First-principles data

orthorhombic strontium monofluoride (Fddd)
functional: r2SCAN meta-GGA
E_form: -3.10 eV/atom

rhombohedral Ba8PdAu3 (R-3m)
functional: r²SCAN+rVV10
N_5d(EF) of Ba in states/(eV·Ba atom): 0.84
N_4d(EF) of Pd in states/(eV·Pd atom): 0.039
N_5d(EF) of Au in states/(eV·Au atom): 0.019

monoclinic Zn3SbI3 (Pm)
functional: HSE06 hybrid DFT
calculated minimum direct band gap: 1.90 eV
calculated energy gap including spin-orbit interaction: 1.82 eV
calculated direct band gap with SOC: 1.82 eV

tetragonal La2MgAu3Sn4 (P-4m2)
functional: r2SCAN meta-GGA
unscreened free-electron (Drude) plasma energy: 3.77 eV
minimum Drude plasma frequency over polarization directions: 1.78 eV
position of the lowest plasmon resonance: 12.54 eV
solar absorptance αs (opaque): 43 %
visible light transmittance of a 10 nm film: 21 %
hyperbolic bandwidth: 0.03 eV

monoclinic MnTi(PO4)2 (P21/m)
functional: r²SCAN+U
minimum P–O interatomic distance: 1.49 Å
minimum Ti–O interatomic distance: 1.90 Å
minimum Mn–O interatomic distance: 2.04 Å

α-distrontium divanadate
functional: r²SCAN shifted to the HSE06 gap
direct absorption onset at α = 1 μm⁻¹: 5.12 eV
calculated absorption onset relative to the band gap: 0.06 eV
direct absorption onset at α = 10 μm⁻¹: 5.24 eV
linear absorption coefficient (direct transitions, 589 nm): 0.00 per μm
ideal solar cell efficiency for a 0.5 μm thick absorber with direct absorption only: 0.0 %

farringtonite-type MgCo2(PO4)2
functional: HSE06 hybrid DFT
max abs(m) in Co atomic spheres: 2.57 μ_B

tetragonal Y2Ni4RhSi3 (P-4m2)
functional: r2SCAN meta-GGA
density of electronic states at εF: 0.76 per eV per atom